GGA-PBEsol predicts that Ba3Al5 (space group P63/mmc) (at the r2SCAN equilibrium geometry) has a ρ₀λ product along a (constant mean free path approximation) of 43.2 ×10⁻¹⁶ Ω m², a ρ₀λ product along c (constant mean free path approximation) of 24.5 ×10⁻¹⁶ Ω m² and a product of bulk resistivity and electron mean free path ρ0λ (constant λ, conductivity averaged over directions) of 34.5 ×10⁻¹⁶ Ω m².
GGA-PBEsol gives TiPtSi (space group Pnma) (r2SCAN structure, axes b < a < c) a ρ₀λ product along a (constant mean free path approximation) of 109 ×10⁻¹⁶ Ω m², a product of bulk resistivity and electron mean free path for current along b, with constant mean free path of 67.1 ×10⁻¹⁶ Ω m², a ρ₀λ product along c (constant mean free path approximation) of 80.4 ×10⁻¹⁶ Ω m² and a product of bulk resistivity and electron mean free path ρ0λ (constant λ, conductivity averaged over directions) of 82.2 ×10⁻¹⁶ Ω m².
r²SCAN with spin–orbit coupling predicts that Pd3TlH (space group Pm-3m) (r2SCAN structure) has a resistivity–mean free path product, constant-λ approximation of 47.4 ×10⁻¹⁶ Ω m².
GGA-PBEsol predicts that LiIrGa2 (space group Fm-3m) (remark: not checked against measurements) has a resistivity–mean free path product, constant-λ approximation of 8.07 ×10⁻¹⁶ Ω m².
LAK predicts that RhBe (space group Pm-3m) (remark: not checked against measurements) has a resistivity–mean free path product, constant-λ approximation of 5.64 ×10⁻¹⁶ Ω m².
r²SCAN predicts that ScRhSi (space group Pnma) (r2SCAN-relaxed structure, b < a < c) has a ρ₀λ product along a (constant mean free path approximation) of 35.3 ×10⁻¹⁶ Ω m², a product of bulk resistivity and electron mean free path for current along b, with constant mean free path of 18.6 ×10⁻¹⁶ Ω m², a ρ₀λ product along c (constant mean free path approximation) of 27.7 ×10⁻¹⁶ Ω m² and a product of bulk resistivity and electron mean free path ρ0λ (constant λ, conductivity averaged over directions) of 25.4 ×10⁻¹⁶ Ω m².
r²SCAN predicts that LiPd2Sn (space group Fm-3m) (at the r2SCAN equilibrium geometry) (remark: the lattice has imaginary phonons at 295 K in one or more functionals) has a resistivity–mean free path product, constant-λ approximation of 8.28 ×10⁻¹⁶ Ω m².
TASK predicts that Cu2As (space group P4/nmm) (remark: not checked against measurements) has a ρ₀λ product along a (constant mean free path approximation) of 9.37 ×10⁻¹⁶ Ω m², a ρ₀λ product along c (constant mean free path approximation) of 13.8 ×10⁻¹⁶ Ω m² and a (ρ₀λ)_avg, average over transport directions, constant mean free path of 10.5 ×10⁻¹⁶ Ω m².
LAK gives CrB-type strontium monosilicide (structure optimized with r2SCAN, axes chosen so that b > a > c) a ρ₀λ product along a (constant mean free path approximation) of 59.6 ×10⁻¹⁶ Ω m², a product of bulk resistivity and electron mean free path for current along b, with constant mean free path of 111 ×10⁻¹⁶ Ω m², a ρ₀λ product along c (constant mean free path approximation) of 33.6 ×10⁻¹⁶ Ω m² and a product of bulk resistivity and electron mean free path ρ0λ (constant λ, conductivity averaged over directions) of 54.0 ×10⁻¹⁶ Ω m².
GGA-PBEsol gives Rh2Si (space group Pnma) (remark: not checked against measurements) a ρ₀λ product along a (constant mean free path approximation) of 13.0 ×10⁻¹⁶ Ω m², a product of bulk resistivity and electron mean free path for current along b, with constant mean free path of 15.0 ×10⁻¹⁶ Ω m², a ρ₀λ product along c (constant mean free path approximation) of 11.8 ×10⁻¹⁶ Ω m² and a (ρ₀λ)_avg, average over transport directions, constant mean free path of 13.1 ×10⁻¹⁶ Ω m².
LAK gives YZnAl (space group P63/mmc) (at the r2SCAN equilibrium geometry) a ρ₀λ product along a (constant mean free path approximation) of 14.8 ×10⁻¹⁶ Ω m², a ρ₀λ product along c (constant mean free path approximation) of 19.0 ×10⁻¹⁶ Ω m² and a product of bulk resistivity and electron mean free path ρ0λ (constant λ, conductivity averaged over directions) of 16.0 ×10⁻¹⁶ Ω m².
r²SCAN with spin–orbit coupling predicts that Sr3In4Pb (space group Cmcm) (crystal structure from r²SCAN, cell edges a, b, c in order of increasing length) has a ρ₀λ product along a (constant mean free path approximation) of 54.3 ×10⁻¹⁶ Ω m², a product of bulk resistivity and electron mean free path for current along b, with constant mean free path of 85.0 ×10⁻¹⁶ Ω m², a ρ₀λ product along c (constant mean free path approximation) of 143 ×10⁻¹⁶ Ω m² and a product of bulk resistivity and electron mean free path ρ0λ (constant λ, conductivity averaged over directions) of 80.8 ×10⁻¹⁶ Ω m².
LAK predicts that Ca4Pd4Si3 (space group C2/c) (structure optimized with r2SCAN, axes chosen so that a > c > b) has a product of bulk resistivity and electron mean free path ρ0λ (constant λ, conductivity averaged over directions) of 28.9 ×10⁻¹⁶ Ω m².
r²SCAN with spin–orbit coupling gives delta-yttrium(II) hydride (space group Fm-3m) (at the r2SCAN equilibrium geometry) a resistivity–mean free path product, constant-λ approximation of 15.1 ×10⁻¹⁶ Ω m².
r²SCAN gives C15 HfW2 (space group Fd-3m) (r2SCAN structure) a resistivity–mean free path product, constant-λ approximation of 16.1 ×10⁻¹⁶ Ω m².
GGA-PBEsol predicts that TaPd2 (space group Immm) (crystal structure from r²SCAN, cell edges a, b, c in order of increasing length) has a ρ₀λ product along a (constant mean free path approximation) of 6.99 ×10⁻¹⁶ Ω m², a product of bulk resistivity and electron mean free path for current along b, with constant mean free path of 8.06 ×10⁻¹⁶ Ω m², a ρ₀λ product along c (constant mean free path approximation) of 19.6 ×10⁻¹⁶ Ω m² and a product of bulk resistivity and electron mean free path ρ0λ (constant λ, conductivity averaged over directions) of 9.43 ×10⁻¹⁶ Ω m².